DFT results

Sc$_{3}$AlO$_{6}$ (R3, rhombohedral) was studied in MACE-MPA-0 (machine-learned potential), where its elastic constant C44 equals 90.75 GPa.
Al$_{2}$CS (R3m, rhombohedral) was studied in PET-MAD-S 1.6 (machine-learned potential), where its energy of formation equals -0.62 eV per atom.